DFT results

Calculations on a neutral vacancy on the Ta sublattice in tetragonal Ta2WSi2 (P4/mbm, #127) (30-atom cell, from the pure elements) with PBEsol yield an E_f of 1.81 eV.
With PET-OMAD-S (machine-learned potential), we obtain for a neutral Ir antisite on the Te site (site 2 of 2) in rhombohedral La8Ir3Te4Se (R-3m, #166) (32-atom cell, from the pure elements) an E_f of 2.71 eV.
Calculations on orthorhombic Ca2MnO3 (Immm, #71) with HSE06 yield a bulk modulus of 127 GPa.
With HISS+SOC, we obtain for monoclinic BaAgSbSe3(110) surface (P21/m, #11) (11.3 Å film) an electron affinity (EA) of 3.02 eV.